{"formula": "alpha-Sn2P2O7", "case": "electrons", "xc": "r2SCAN + spin-orbit coupling", "peak τ-scaled power factor σS²/τ at 300 K [×10¹⁰ W/(m K² s)]": 8.6, "peak τ-scaled power factor σS²/τ at 600 K [×10¹⁰ W/(m K² s)]": 24, "peak τ-scaled power factor σS²/τ at 900 K [×10¹⁰ W/(m K² s)]": 36}